First-principles data

r2SCAN run on Cu8Rb3Se6 (#12) finished: formation energy = -0.56 eV atom⁻¹
r2SCAN+rVV10 run on CrGeTe6 (C2/m) finished: formation energy = -0.06 eV atom⁻¹